With BLYP, we obtain for BaSrBiSbO6 in Cm, no. 8 (remark: doubtful: it includes the strain energy of another functional's geometry) an energy of mixing from Ba2BiSbO6 and Sr2BiSbO6 in the C2/m structure of 7.538 meV/atom.